Computed values

At the r2SCAN+rVV10 level, the reaction Si-N + HBr → Si-Br + H-N of one molecule with one Si-N bond in hydrogenated amorphous silicon carbon nitride (SiCN:H) with 39 at.% H (model composition Si36N22C28H54) (at one 1.77 Å bond picked as typical, with the attacked Si bonded to 3 N and 1 C, and the leaving N to 3 Si at angles of 118° and 122° to the bond, before the molecule comes) (remark: the glass is a bond-switching model) shows a Bader charge on the attacked Si atom of 3.03 e and a Bader charge q(N) of the leaving atom of -2.31 e.
According to r2SCAN+rVV10, the reaction Si-O + HCl → Si-Cl + H-O of one molecule with one Si-O bond in amorphous organosilicate dielectric (SiCOH) averaging 0.33 methyl groups per silicon atom (simulated as Si30C10O55H30) (at one 1.63 Å bond picked for a low product, with the attacked Si bonded to 3 O and 1 C, and the leaving O to 2 Si at an angle of 151° to the bond, before the molecule comes) (remark: the glass is a bond-switching model) has a Bader charge on the attacked Si atom of 3.15 e and a Bader charge q(O) of the leaving atom of -1.65 e.
According to r2SCAN+rVV10, the reaction Si-O + H2O → Si-OH + H-O of one molecule with one Si-O bond in a-Zn2SiO4 (at one 1.65 Å bond picked as typical, with the attacked Si bonded to 4 O, and the leaving O to 1 Si and 2 Zn at angles of 117° and 134° to the bond, at the transition state) (remark: a learned potential made the glass; other bonds change too; the highest of 2 saddles) has a Bader charge on the attacked Si atom of 3.18 e, a Bader charge q(O) of the leaving atom of -1.38 e, a Bader charge on the O atom of the molecule of -1.32 e and an atoms-in-molecules (AIM) net charge of the transferred hydrogen of 0.64 e.
At the r2SCAN+rVV10 level, the reaction Si-C + HF → Si-F + H-C of one molecule with one Si-C bond in amorphous Si28B24N54C8H10 cell representing SiBCN with 8 at.% H (at one 2.01 Å bond picked as typical, with the attacked Si bonded to 2 N and 2 C, and the leaving C to 4 Si at angles of 91°, 115° and 117° to the bond, in the product) (remark: the glass is a bond-switching model; the molecule splits at another bond first) shows a Bader charge on the attacked Si atom of 3.03 e, a Bader charge q(C) of the leaving atom of -2.01 e, a Bader charge on the F atom of the molecule of -0.90 e and an atoms-in-molecules (AIM) net charge of the transferred hydrogen of 0.03 e.